## Si(111):H (1 H per top Si), etch step (*Si)3Si(OH) + H2O(g) → (*Si)2Si(OH)2 + *SiH (H2O breaking the Si-Si back bond), simulation cell of 1.15 nm²
RPBE//r2SCAN+rVV10 results
remark: not checked against measurements
energy of adsorption before reaction (negative = favourable): -0.16 eV
E_rxn (product minus isolated reactants): 0.46 eV

## OH-terminated α-cristobalite SiO2(101), 4.9 single SiOH/nm², reaction O-MoCl4* + AlEt3 → O-MoEtCl3* + AlEt2Cl (ligand swap with a co-reactant; following O-H* + MoCl5 → O-MoCl4* + HCl; the grafted Mo is bonded to one O of the surface), A = 1.63 nm² per surface cell
RPBE//r2SCAN+rVV10 results
remark: not checked against measurements
ΔE_ads before reaction (negative if bound): 0.33 eV
energy change on going from the separated reactants to the separated products: -0.65 eV
energy change from the separated reactants to the separated products, at the energetically preferred site found: -0.73 eV
pre-desorption reaction energy, from separated reactants to adsorbed products: -0.49 eV
desorption energy E_des (gaseous product): -0.16 eV